DFT results

* Cd₂As₂O₇ in P-1: r2SCAN hole mass (harmonic mean over directions) 1.722 m_e, median energy of the optical transitions 9.637 eV